Al on Zr's site in a stack of monoclinic ZrO2(010) between TiN(001) electrodes, 2.4 Å from the electrode's outer plane at interface 1, at a site bonded to 1 N + 6 O, 9.2×10¹³ per cm²; r²SCAN (remark: one site in one model; not checked against measurements); E<sub>form</sub> at the electrode's E<sub>F</sub>, chemical potentials from fcc Al and hcp Zr: 2.17 eV
interstitial O in a stack of amorphous HfO2 between Pt(111) electrodes, 1.9 Å from the electrode's outer plane at interface 2, 9.9×10¹³ per cm²; HSE (remark: one site in one model; includes a wider rearrangement of the stack; run without spin; not checked against measurements); formation energy with E<sub>F</sub> at the electrode Fermi level, relative to O<sub>2</sub> molecules: -1.20 eV